Compound & Symmetry & System & Method & Average volume per atom [Å3/atom] \\
\hline
Sb4S3 & R-3m & -1.5% biaxial strain in the (0001) plane & r²SCAN+D3(BJ) & 26.1 \\
Ge2 Nb5 Ru1 & P$\bar{4}$m2 & - & r²SCAN & 16.3 \\